Computed values

[r2SCAN] orthorhombic Cu2La2Ge3 in Cmcm: La 5d partial density of states at the Fermi level per eV per La atom = 0.30, La 4f partial density of states at the Fermi level per eV per La atom = 0.061, Cu 3d partial density of states at the Fermi level per eV per Cu atom = 0.054, Ge 4s partial density of states at the Fermi level per eV per Ge atom = 0.011, Ge 4p partial density of states at the Fermi level per eV per Ge atom = 0.14